DFT results

r²SCAN gives Ca2AuZn4Ga3 (space group P-4m2) an electric field gradient Vzz at Ca of 0.90 ×10²¹ V/m², an EFG asymmetry (Ca) of 0.48, a magnitude of the Ca quadrupole coupling constant of 0.887 MHz and a highest ν_NQR(Ca) of 0.186 MHz. r²SCAN gives BaPdSn2Ge (space group I4mm) a modulus of rigidity (G) of 33.5 GPa, a Young's modulus of 85.9 GPa, a Poisson ratio (ν) of 0.28, a crystallographic density Dx of 7.28 g/cm3, a B of 65.8 GPa and a universal anisotropic index of 0.05. r²SCAN gives Nb3S (space group I-42m) an average Bader charge of Nb of 0.52 e and an average Bader charge of S of -1.56 e. r²SCAN+rVV10 predicts that HgIn6Te4 (space group P-1) has an elastic constant C45 of 2.5 GPa, an elastic constant C46 of 1.9 GPa and an elastic constant C56 of -1.1 GPa. r²SCAN predicts that La2Ga3Ge (space group Fmmm) has a volume-normalised absorption cross-section of a small spherical particle in water over 400–700 nm of 14 μm²/μm³ and a volume-normalised absorption cross-section of a small spherical particle in water over 700–1350 nm of 3.4 μm²/μm³. r²SCAN gives Rb4Pa3UO12 (space group Im-3m) an energy separation to the next valence band of the same spin of 1.63 eV and a magnitude of the VBM offset between spin channels of 1.59 eV. r²SCAN predicts that BiPtInO6 (space group P42nm) has a magnitude of the In quadrupole coupling constant of 119 MHz and a highest ν_NQR(In) of 18.9 MHz. r²SCAN+U predicts that Rb3Mn2F7 (space group I4/mmm) has an electron band mass of 0.51 m_0. r²SCAN gives LaRuZn2 (space group P21/m) a resistivity–mean free path product along the worst axis of 21.0 ×10⁻¹⁶ Ω m². r²SCAN+U predicts that Sr3Mn2O5Cl2 (space group I4/mmm) has a saturation magnetization of 0.50 T and a spin polarization ratio at the Fermi level of 100 %. r²SCAN+rVV10 gives C7H6ClNO5 (space group P-1) an E_f of -0.4 eV atom⁻¹. r²SCAN gives La3In (space group P63/mmc) an avg. Bader vol. (La) of 30.9 Å³ and an avg. Bader vol. (In) of 39.1 Å³.